Computed values

rev-vdW-DF2 run on the reaction COOH* → CO* + OH* on Al-terminated D023-ZrAl3(110) finished: C–O distance in the transition state, breaking bond = 1.78 angstrom, magnitude of the TS imaginary frequency with the slab atoms held fixed = 305 cm-1, total net Bader charge of the adsorbed species in the TS geometry = -1.51 e, zero-point vibrational energy correction to the forward reaction barrier = -0.09 eV